Q: What does PBE give for V_Ta (q = 0) in trigonal hafnium tantalum niobium carbide (HfTaNbC3) (P3m1) (24-atom cell)?
A: The DOS within ~0.4 eV of EF is 0.283 states/eV per atom.

Task: estimate the PBE result for hexagonal manganese nickel phosphide (MnNiP) (P-62m).
Answer: DOS within ~0.4 eV of EF 0.647 states/eV per atom, spin polarisation of the electronic states near the Fermi level -45.15 % and highest spin moment of any atom 2.308 Bohr magnetons

Task: estimate the LDA result for V_Ba (q = 0) in orthorhombic barium iron selenide (BaFe2Se3) (Cmcm) (24-atom cell).
Answer: DOS within ~0.4 eV of EF 0.700 states/eV per atom

Q: What does PBE give for a neutral Ti vacancy in corundum-type Ti2O3 (R-3c) (40-atom cell)?
A: The DOS within ~0.4 eV of EF is 0.525 states/eV per atom.